{"compound": "Cd4Hg2SeSTe4", "space_group": "C222, orthorhombic", "system": "+0.5% equibiaxial strain in (001)", "method": "PET-OMat-S+D3(BJ) (machine-learned potential)", "cell volume per atom [Å^3/atom]": 32.2}